Calculated properties

formula & space group & system & method & remark & e²qQ/h for ⁶⁹Ga [MHz] & N↑ − N↓ in the atom's Voronoi cell [electrons] \\
\hline
gallium nitride (GaN) & - & O-for-N substitution adjacent to the Ga vacancy, charge +1, spin 3/2, about Cs symmetry, nucleus: Ga with 4 N at 1.93 to 1.95 Å, 1.93 Å from the atom with the most spin & DD-PBE0 on HSE06 geometries & a state with opposed spins is lower; the ground state is unsure & 11.8 & -0.004 \\
monoclinic Ga₂O₃ & - & Mn-for-Ga substitution, charge 0, spin 2, on the Ga site with 6 O at a mean 2.00 Å, about C1 symmetry, nucleus: Ga with 4 O at 1.83 to 1.87 Å, 3.31 Å from the atom with the most spin & DD-PBE0 on HSE06 geometries & - & 15.8 & 0.004 \\
InGaZnO4 & P2/m & S on O's site, Ga and Zn ordered in rows, charge +3, spin 1/2, on the O site with 3 In and 1 Zn at a mean 2.12 Å, about C1 symmetry, nucleus: Ga with 5 O at 1.86 to 2.15 Å, 4.13 Å from the atom with the most spin & DD-PBE0 on HSE06 geometries & this charge is never the stable one & 10.0 & 0.000 \\